Calculations on a NbPd$_{3}$ contact on Ge(100) with r2SCAN with HSE06 band edges (remark: this method failed its lab check) yield an n-type Schottky barrier of 0.61 eV and a p-type Schottky barrier of 0.05 eV.

With r2SCAN+rVV10 with HSE06 band edges, we obtain for a Pnnm Ti$_{2}$Se(100)/P4$_{2}$/mnm MnF$_{2}$(100) Schottky contact (remark: this method failed a lab check: a barrier's change between two metals on one substrate) an n-type Schottky barrier of 1.39 eV and a p-type Schottky barrier of 3.43 eV.

Calculations on a NbPt$_{2}$ contact on Ge(110) with r2SCAN with HSE06 band edges (remark: this method failed its lab check) yield an n-type Schottky barrier of 0.75 eV and a p-type Schottky barrier of -0.09 eV.

Calculations on a RhSi contact on CdSe(000$\bar{1}$) with r2SCAN with HSE06 band edges (remark: this method failed a lab check: a barrier's change between two contacts on one III–V crystal; this method failed a lab check: a barrier's change between two nitrides or other such compounds on Si or Ge) yield an n-type Schottky barrier of -0.01 eV and a p-type Schottky barrier of 1.42 eV.

Calculations on a P6/mmm CoSn(10$\bar{1}$0)/P4$_{3}$2$_{1}$2 SiO$_{2}$(100) Schottky contact with r2SCAN+rVV10 with HSE06 band edges (remark: this method failed a lab check: a barrier's change between two metals on one substrate) yield an n-type Schottky barrier of 4.27 eV and a p-type Schottky barrier of 3.32 eV.

With r2SCAN with HSE06 band edges, we obtain for a TiSb$_{2}$ contact on SiGe(100) (remark: this method failed its lab check) an n-type Schottky barrier of 0.63 eV and a p-type Schottky barrier of 0.41 eV.

With r2SCAN with HSE06 band edges, we obtain for a Ti$_{2}$Ga contact on AlGaN$_{2}$(10$\bar{1}$0) (remark: this method failed its lab check) an n-type Schottky barrier of 1.36 eV and a p-type Schottky barrier of 2.83 eV.

Calculations on TiRh3 on InP(001) with r2SCAN with HSE06 band edges (remark: this method failed its lab check) yield an n-type Schottky barrier of 0.52 eV and a p-type Schottky barrier of 0.81 eV.

Calculations on the Cd(0001)–Si$_{3}$N$_{4}$(0001) (α-silicon nitride structure) interface with r2SCAN+rVV10 with HSE06 band edges yield an n-type Schottky barrier of 2.51 eV.

Calculations on Si(001)/PtSi(001) heterointerface with Se atoms occupying Si sites (impurity sheet density 0.84×10¹⁴ cm⁻²) with r2SCAN meta-GGA (remark: the Fermi level reaches a band edge; an idealized interface; this method failed its lab check) yield an electron injection barrier at the contact of 0.46 eV and a Φ$_{Bp}$ of 0.32 eV.

Calculations on the amorphous TiN$_{0.36}$O$_{1.45}$/MoSe$_{2}$ monolayer interface with r2SCAN with hybrid band edges (remark: a learned potential made the glass; this method failed its lab check) yield a conduction band discontinuity (TiN0.36O1.45 minus MoSe2) of -0.059 eV and a valence band discontinuity (barrier for holes from MoSe2 into TiN0.36O1.45) of 1.697 eV.

Calculations on monolayer HfS2 on In(101) with r2SCAN+rVV10 with HSE06 band edges (remark: this method failed a lab check: a barrier's change between two contacts, against spectra) yield an n-type Schottky barrier of 0.246 eV and a p-type Schottky barrier of 1.807 eV.